r²SCAN+rVV10 run on (121)-oriented PtCaP surface [No. 26] finished: surface formation energy = 1.35 J/m2
r²SCAN run on (015)-oriented Cu4Sc3Ge4 surface [No. 71] finished: surface formation energy = 1.48 J/m2
r²SCAN run on (111)-oriented Al2Hf3 surface [No. 136] finished: surface formation energy = 2.05 J/m2
r²SCAN run on (02-1)-oriented Au2Ag3 surface [No. 2] finished: surface formation energy = 0.92 J/m2
r²SCAN run on (111)-oriented Al2Cu2NbTa surface [No. 38] finished: surface formation energy = 2.38 J/m2
r²SCAN run on NaNi2Ge [P63/mmc], (0001) surface, no spin finished: surface formation energy = 0.58 J/m2
r²SCAN run on (112)-oriented PdTh2 surface [No. 140] finished: surface formation energy = 1.31 J/m2
r²SCAN run on (110)-oriented InHf surface [No. 123] finished: surface formation energy = 1.38 J/m2
r²SCAN run on (10-1)-oriented Y6CN2 surface [No. 12] finished: surface formation energy = 1.10 J/m2
r²SCAN run on (111)-oriented Ga2Rh2Ba surface [No. 70] finished: surface formation energy = 0.95 J/m2
r²SCAN run on (221)-oriented Nb3Si2 surface [No. 127] finished: surface formation energy = 2.22 J/m2
r²SCAN run on (102)-oriented Al4SiC4 surface [No. 62] finished: surface formation energy = 2.04 J/m2